First-principles data

r²SCAN predicts that a N dopant on an O site next to a Si dopant on a La site in hexagonal La2O3 (charge 0, at a 4-fold site of O, C1 but nearly Cs symmetry, atom: the defect's Si, with 3 O, 1 N and 1 La as neighbours) has a highest single-atom vibrational wavenumber with all other atoms frozen of 620 cm-1, an Einstein wavenumber along the intermediate principal axis (all other atoms fixed) of 592 cm-1 and a ν̃_E (softest axis, all other atoms fixed) of 534 cm-1.

r²SCAN gives a C dopant on a B site next to a H interstitial in cubic BN (charge -2, C1 but nearly Cs symmetry, atom: the defect's C, with 1 H, 2 N and 1 B as neighbours) a highest single-atom vibrational wavenumber with all other atoms frozen of 1271 cm-1, an Einstein wavenumber along the intermediate principal axis (all other atoms fixed) of 1035 cm-1 and a ν̃_E (softest axis, all other atoms fixed) of 949 cm-1.

r²SCAN gives C at a substitutional site next to N at a substitutional site in diamond-cubic Ge (at the measured lattice, charge 0, C3v symmetry, atom: the defect's C, with 3 Ge as neighbours) (remark: the cell may be too small) a highest single-atom vibrational wavenumber with all other atoms frozen of 602 cm-1, an Einstein wavenumber along the intermediate principal axis (all other atoms fixed) of 601 cm-1 and a ν̃_E (softest axis, all other atoms fixed) of 306 cm-1.

r²SCAN predicts that a P dopant on a N site next to a N-site vacancy in hexagonal GaN (charge 0, Cs symmetry, atom: the defect's P, with 4 Ga as neighbours) has a highest single-atom vibrational wavenumber with all other atoms frozen of 431 cm-1, an Einstein wavenumber along the intermediate principal axis (all other atoms fixed) of 413 cm-1 and a ν̃_E (softest axis, all other atoms fixed) of 411 cm-1.